LDA gives AlCo (space group P6$_3$/mmc, hexagonal) an average DOS within approximately ±0.2 eV of the Fermi level of 0.925 states/eV per atom, a spin polarization near the Fermi level of 0.81 % and a maximum site-projected spin moment of 0.107 Bohr magnetons.
r2SCAN predicts that Al$_2$InN$_3$ (space group Cmc2$_1$, orthorhombic) (-1% biaxial strain in the (001) plane) has a V/N of 11.7 Å³/atom.
PBE gives MoRu$_2$Ti (space group P4/mmm, tetragonal) a bulk modulus K of 245 GPa.
rev-vdW-DF2 predicts that SnTaTe$_4$ (space group P$\bar{6}$m2, hexagonal) (+3% shear strain between [11-20] and [0001]) has an average distance from each atom to its closest neighbor of 2.942 Å, a shortest Ta–X distance (X in the first shell) of 2.809 Å and a distance from tantalum to the furthest atom in its first coordination sphere of 2.814 Å.
SCAN predicts that BGaP$_2$ (space group P3m1, trigonal) (-1% uniaxial strain along [0001]) has a V/N of 15.8 Å³/atom.
HSE06 gives rock-salt NSc a computed band gap of 0.91 eV. As measured, NSc (Fm-3m) has a band gap of 0.9 eV.
EAM (force field) gives Ta$_2$Zr (space group I4/mmm, tetragonal) a V/N of 19.4 Å³/atom.
PBE gives Mg2CdZnO4 (space group P4mm) (P4mm order with 29% unlike pairs) a lattice constant a of 3.129 Å, a length of lattice vector c of 9.018 Å, a ρ of 5.463 g/cm³ and an average distance from each atom to its closest neighbor of 2.106 Å.
r2SCAN+rVV10 predicts that SnWS2Se2 (space group P3m1) has a V/N of 21.6 Å³/atom.
PBE gives CdCs$_2$O$_6$Se$_2$ (space group R$\bar{3}$m, rhombohedral) (-1.5% biaxial strain in the (10-10) plane) (remark: doubtful) a harmonic average of the effective mass of holes over crystal directions of 2.165 m₀.
SevenNet-l3i5 (machine-learned potential) gives Co$_3$TaTi$_2$ (space group P4/mmm, tetragonal) (remark: without LO-TO splitting) a highest-frequency Γ mode without LO–TO splitting of 179 cm-1.
PBEsol gives antiperovskite Fe$_3$NRh (space group Pm$\bar{3}$m, cubic) an average DOS within approximately ±0.2 eV of the Fermi level of 1.099 states/eV per atom, a spin polarization near the Fermi level of -15.62 % and a maximum site-projected spin moment of 2.379 Bohr magnetons.